DFT results

According to r2SCAN+rVV10, polar orthorhombic (Pca21) Hf0.5Zr0.5O2 with La on 6.25% of the cation sites, compensating vacancies on 1.56% of the O sites and uncompensated vacancies on 1.56% of the O sites (stress-free, one quasi-random Hf15Zr15La2O62 cell) has a mean bond length of La of 2.417 Å.